At the r2SCAN meta-GGA level, ordered CaHg1.5Cd0.5O3 in C2/m shows an energy of formation of -1.56 eV/atom.
According to r2SCAN meta-GGA, the Pt3Sn (101) surface in I4/mmm has a surface energy of 1.35 J/m2.
According to HSE06 hybrid DFT, GaPaO4 in I41/a has an energy of formation of -3.01 eV/atom.
At the r2SCAN+U level, HgMoO4 in Cmcm shows a density of 5.88 g/cm³ and an energy above competing phases of 67 meV/atom.
According to r2SCAN+rVV10, against HSE06's band edges, P on S's site in Cd2SiS4 in I-42m has a defect's donor level, below the conduction-band bottom of 2.22 eV, a defect's acceptor level, above the valence-band top of 1.54 eV, a defect's deepest level, from the nearer band edge of 1.54 eV, a peak energy of the acceptor's emission of 1.07 eV and a defect's classical barrier to capture of 0.42 eV.
At the r2SCANh level, Zn26AuO27 in I4/mmm shows an energy of formation of -1.47 eV/atom.
According to r2SCAN meta-GGA, NaRh6In5 in C2/m has a density of 10.28 g/cm³, an energy above competing phases of -7 meV/atom, a cohesive energy of 4.23 eV/atom and a states at Fermi level of 0.24 per eV per atom.
At the r2SCAN+rVV10 level, RbCdAs in P4/nmm shows a volume of 28.8 Å³/atom.
At the r2SCAN+U level, CrTa16Mo7O48 in Cm shows a largest atomic moment of 3.13 μB, a magnetisation of 0.00 T and a lead of parallel spins over the best other order of -15 meV per magnetic atom.
At the r2SCAN meta-GGA level, the NiRu (012) surface in Pmmn shows a work function of 4.99 eV.
According to r2SCAN meta-GGA, YbY2HfSe6 in R3 has an energy of formation of -1.96 eV/atom.
At the r2SCAN meta-GGA level, ScWC2 in R-3m shows a bulk modulus of 270 GPa.